With rev-vdW-DF2, we obtain for SiBr2Cl2 adsorbed on Mo/Si-terminated tetragonal MoSi2(110) a shortest bond from adsorbate Si to surface Si of 2.50 Å, a shortest bond from adsorbate Cl to surface Mo of 2.57 Å, a shortest bond from adsorbate Br to surface Mo of 2.67 Å, a longest Cl-Si bond length within the adsorbate of 2.32 Å and a longest Si-Br bond length within the adsorbate of 2.56 Å.